Calculated properties

Formula	Symmetry	Functional	Volume [Å³ per atom]
tetragonal BBe5Ni	P4/mmm, tetragonal	DFT-r2SCAN	8.1